Computed values

hybrid DFT (HSE06) run on V₂CoNi₂Si₄ [P3m1] finished: computed band gap = 0.00 eV
r²SCAN+SOC run on T2-Ta5B2Si [I4/mcm], neutral Ta vacancy (9-fold site), 32-atom cell finished: density of states within about 0.4 eV of the Fermi level = 0.345 states/eV per atom